{"formula": "tetragonal MnNaSb", "sg": "P4/nmm, no. 129", "case": "under uniaxial strain of +2% in the [110] direction", "xc": "CHGNet 0.3.0 (machine-learned potential)", "ΔE vs. the undeformed cell [meV/atom]": 0.926, "uniaxial stress (tension positive) [GPa]": 0.627}
{"formula": "cubic ReBaO3", "sg": "Pm-3m, no. 221", "case": "+1.5% biaxial strain parallel to (111)", "xc": "MACE-MPA-0 (machine-learned potential)", "ΔE vs. the undeformed cell [meV/atom]": 4.152, "mean in-plane stress σ∥ (positive = tensile) [GPa]": 3.301}